First-principles data

When RbMgAsCl<sub>6</sub> in No. 149 is calculated with DFT (PBEsol), the CBM effective mass is 1.57 m_0.

When MgHg<sub>2</sub>Pb<sub>2</sub>S<sub>5</sub> in No. 44 is calculated with DFT (r2SCAN), the CBM effective mass is 0.39 m_0.

When BePbZn<sub>2</sub>S<sub>4</sub> in No. 121 is calculated with DFT (LDA), the CBM effective mass is 0.34 m_0.

When NaZnAsO4 in I-4 is calculated with DFT (PBEsol), the CBM effective mass is 0.44 m_0.

When KInO2 in P63/mmc is calculated with N12, the CBM effective mass is 0.33 m_0.

We ran r2SCAN+rVV10 on ordered Cd<sub>0.2</sub>Zn<sub>0.8</sub>Te in No. 156 and found that its CBM effective mass is 0.12 m_0.

We ran SG4 on YAlSi<sub>2</sub>O<sub>7</sub> in No. 5 and found that its CBM effective mass is 0.49 m_0.

When CdZn3Se2Te2 in R3m is calculated with HSEsol, the CBM effective mass is 0.12 m_0.

We ran DFT (LDA) on KLiMgS<sub>2</sub> in No. 119 and found that its CBM effective mass is 0.29 m_0.

We ran SG4 on In2Ga3AlP6 in P-4m2 and found that its CBM effective mass is 0.37 m_0.

When ordered W<sub>0.5</sub>Mo<sub>0.5</sub>SeS in No. 1 is calculated with r2SCAN+D3(BJ) (remark: doubtful), the CBM effective mass is 0.66 m_0.

When CsRbTe in No. 129 is calculated with DFT (PBEsol), the CBM effective mass is 0.31 m_0.

When LaCl<sub>2</sub>I in No. 166 is calculated with HSE06+D3(BJ), the CBM effective mass is 1.00 m_0.

We ran TASK on SnPbGe<sub>4</sub>S<sub>2</sub>Te<sub>4</sub> in No. 8 (remark: doubtful) and found that its CBM effective mass is 0.15 m_0.

We ran MS2 on IrInS in No. 31 and found that its CBM effective mass is 0.52 m_0.

We ran rSCAN on BaSnN<sub>2</sub> in No. 122 and found that its CBM effective mass is 0.32 m_0.

We ran AK13 on stannite copper zinc silicon sulfide in No. 121 and found that its CBM effective mass is 0.37 m_0.

When Sr<sub>2</sub>PtH<sub>4</sub> in No. 139 is calculated with DFT (PBEsol), the CBM effective mass is 0.38 m_0.

We ran r2SCAN+D3(BJ)-ATM on K6OTe2 in Fm-3m and found that its CBM effective mass is 0.34 m_0.

When LiTaOsSi in No. 216 is calculated with DFT (PBEsol), the CBM effective mass is 0.32 m_0.

When KRbGeAs<sub>2</sub> in No. 46 is calculated with SCAN+rVV10 (remark: doubtful), the CBM effective mass is 1.04 m_0.

When Rb<sub>2</sub>NaTeH in No. 123 is calculated with mTASK, the CBM effective mass is 0.48 m_0.

We ran SCAN+rVV10 on LiMgZrAu in No. 216 and found that its CBM effective mass is 0.49 m_0.

We ran DFT (r2SCAN) on Be<sub>3</sub>HgZn<sub>2</sub>Te<sub>6</sub> in No. 156 and found that its CBM effective mass is 0.38 m_0.

We ran DFT (LDA) on LiSiNO in Pmmn and found that its CBM effective mass is 0.54 m_0.

We ran DFT (r2SCAN) on BeAg₂I₄ in I-42m, tetragonal and found that its CBM effective mass is 0.26 m_0.

We ran optPBE-vdW on strontium hafnium selenide in No. 2 (remark: doubtful) and found that its CBM effective mass is 0.35 m_0.

We ran SCAN on CuCdGaS3 in Cm and found that its CBM effective mass is 0.13 m_0.

We ran DFT (r2SCAN) on KTlPdClBr3 in Pm and found that its CBM effective mass is 0.83 m_0.

When Mg3NBi in Pm-3m is calculated with WC, the CBM effective mass is 0.20 m_0.

We ran rMS-RPBEl on hafnium germanate in No. 65 and found that its CBM effective mass is 0.33 m_0.

We ran DFT (r2SCAN) on GaAl5P3As3 in P3m1 and found that its CBM effective mass is 0.35 m_0.